First-principles data

Compound	System	Method	Remark	Transition-state energy referenced to the vapour-phase reactant [eV]
Me-amd loss from adsorbed Al(Me-amd)I2 on Al-terminated NiAl(100), giving adsorbed AlI2 and adsorbed Me-amd	Me-amd: N,N'-dimethylacetamidinate	RPBE//rev-vdW-DF2	the surface itself rearranges; only an estimate, as no saddle converged; further bonds break past the saddle	-0.39
surface reaction CH3OH* → CH3O* + H* over Rh(211) in the presence of 1.7 adsorbed acac groups per nm²	1.78 nm² cell, acac: acetylacetonate	rev-vdW-DF2	this method missed its lab check on clean surfaces' barriers; the barrier may be too high, as the path starts above the reactants' lowest state; any barrier to entering the layer is left out	-0.23